At the DFT-PBEsol level, SnGeSeTe (R3m) (+2% equibiaxial strain in (10-10), other strain components zero) shows an energy relative to the unstrained cell of 6.262 meV/atom and a mean in-plane stress, positive in tension of 1.849 GPa. According to GFN1-xTB (tight binding), In5P2As3 (I-4m2) (+1.6% biaxial strain in the (110) plane) has an energy relative to the unstrained cell of 2.383 meV/atom and a mean in-plane stress, positive in tension of 0.867 GPa. At the PET-OMat-S (machine-learned potential) level, NbMoTi₂O₈ (C222) ((001) biaxial strain, ε = -1.5%) shows an energy relative to the unstrained cell of 3.055 meV/atom and a mean in-plane stress, positive in tension of -2.454 GPa. At the MACE-MPA-0 (machine-learned potential) level, HfTi₃Si₂C₆ (P3m1) (+0.8% uniaxial deformation along [11-20]) shows an energy relative to the unstrained cell of 0.351 meV/atom and a uniaxial stress, positive in tension of 1.116 GPa.